Compound; Space group; Method; Static dielectric constant
tetragonal F5NaORb2Zr; I4mm; PBEsol; 9.8
Mg2TiSnO6; R3; PBEsol; 15.1